DFT results

At the r2SCAN level, Al₄RuCaSi₂ (space group P4/mmm) shows an absolute value of the nuclear quadrupole coupling constant of ruthenium of 67.7 MHz, a highest Ru NQR frequency of 20.3 MHz, an electric field gradient V_zz at Al of 2.02 ×10²¹ V/m², an Al quadrupolar asymmetry parameter η_Q of 1, an absolute value of the nuclear quadrupole coupling constant of aluminum of 7.17 MHz and a highest Al NQR frequency of 1.90 MHz.
According to HSE06, MoAs₂O₇ (space group P2₁/c) has a calculated band gap of 3.77 eV.
At the r2SCAN+rVV10 level, In₄BiNaS₈ (space group R3m) shows a 3p orbital population per S atom (occupied states) of 4.7 and a normalized first moment of the occupied S 3p projected density of states about the VBM of -2.35 eV.
According to r2SCAN, Zn2GaAl8 (space group C2/m) has an abs. cross section per particle volume (small sphere in water, 400–700 nm) of 3.0 μm²/μm³ and an abs. cross section per particle volume (small sphere in water, 700–1350 nm) of 1.0 μm²/μm³.
At the r2SCAN level, Ni8Pt3Ga (space group Cm) shows a net magnetization of 0.51 T and a P(E_F) of -61 %.
According to r2SCAN, In₂CuPd₄La (space group R3̄m) has an absolute value of the nuclear quadrupole coupling constant of copper of 0.360 MHz, a highest Cu NQR frequency of 0.180 MHz, an electric field gradient V_zz at In of 7.90 ×10²¹ V/m², an In quadrupolar asymmetry parameter η_Q of 0.00, an absolute value of the nuclear quadrupole coupling constant of indium of 147 MHz and a highest In NQR frequency of 24.6 MHz.
At the r2SCAN+U shifted to the HSE06 gap level, VGa₂ZnO₆ (space group C2/c) shows a n (λ = 589 nm, E nearly ⊥ ab) of 1.93, a b-axis refractive index at 589 nm of 1.95 and a principal refractive index at 589 nm (5° from a) of 2.15.
According to r2SCAN, ZrTaZn6 (space group P4/mmm) has a CIELAB lightness of 70, a redness (a*) of 4, a CIE 1976 b* coordinate of -2 and a colour coordinate C* (CIELAB) of 4.
According to r2SCAN, Mg4Zn5 (space group I4/mmm) has an unscreened plasma frequency of 7.60 eV, an RMS Fermi velocity of 11.4 ×10⁵ m/s, a resistivity–mean free path product (ρλ) of 10.2 ×10⁻¹⁶ Ω m², a minimum unscreened plasma frequency of 7.31 eV, a maximum plasma frequency of 8.14 eV and a figure of merit ρλ along the optimal transport axis of 9.35 ×10⁻¹⁶ Ω m².
According to r2SCAN, CuPt₂Mn (space group P4/mmm) has a magnetic moment of 0.00 Bohr magnetons per atom.
According to r2SCAN, X2-scandium monosilicate (space group C2/c) has a valence-band separation E_v1 − E_v2 of 0.06 eV.
At the r2SCAN level, ZnAu₂Ag (space group P4/mmm) shows an average volume per atom of 16.5 Å³ per atom.
According to r2SCAN, Rb2PbBe2F8 (space group R-3m) has a minimum beryllium–fluorine bond distance d_min of 1.53 Å, a minimum lead–fluorine bond distance d_min of 2.56 Å and a minimum rubidium–fluorine bond distance d_min of 2.68 Å.
According to r2SCAN, Mo₂Nb₂Hf (space group Cmcm) has an imaginary part of the interband dielectric function at 0.5 eV of 106, an imaginary part of the interband dielectric function at 0.75 eV of 52, an imaginary part of the interband dielectric function at 1 eV of 37, an imaginary part of the interband dielectric function at 1.25 eV of 27, an imaginary part of the interband dielectric function at 1.5 eV of 21 and an imaginary part of the interband dielectric function at 2 eV of 24.
At the r2SCAN with spin–orbit coupling level, Rb3PaF8 (space group I4/mmm) shows a valence-band spin-splitting energy of 0.00 meV, a valence-band spin-splitting constant of 0.00 eV Å, a spin splitting of the conduction band of 0.00 meV and a SOC-induced spin-splitting parameter α (conduction band) of 0.00 eV Å.
According to r2SCAN, Pt₄Ni₃V₂ (space group C2/m) has a real part of the dielectric constant at a wavelength of 633 nm of -6.0 and an imaginary dielectric function ε_2(633 nm) of 66.